Calculated properties

At the DFT (r2SCAN) level, Pb3Sc2Na3 [P6_3/mcm] shows a calculated density of 5.88 g/cm3, a decomposition energy (negative if stable) of 24 meV per atom, an atomisation energy per atom of 2.84 eV/atom and a total DOS at the Fermi energy of 0.47 per eV per atom. At the DFT (r2SCAN) level, MnTaHf [Imma] shows a calculated density of 13.25 g/cm3, a decomposition energy (negative if stable) of 38 meV per atom, an atomisation energy per atom of 5.91 eV/atom and a total DOS at the Fermi energy of 0.78 per eV per atom. According to DFT (r2SCAN), Ti3CoN [Cmcm] has a calculated density of 5.71 g/cm3, a decomposition energy (negative if stable) of 36 meV per atom, an atomisation energy per atom of 5.70 eV/atom and a total DOS at the Fermi energy of 0.43 per eV per atom. At the r²SCANh level, ordered BeSn0.875Si0.125As2 [I-4] shows a calculated density of 5.10 g/cm3 and a decomposition energy (negative if stable) of 8 meV per atom.